Simulation summary

According to DFT-r2SCAN, Sc$_3$HfZr$_2$Ni$_6$ (space group C2/m) (remark: doubtful: the cell and its end members may not have kept one structure) has a formation energy referenced to the P4/mmm phases of ScZrNi$_2$ and ScHfNi$_2$ of -1.735 meV/atom.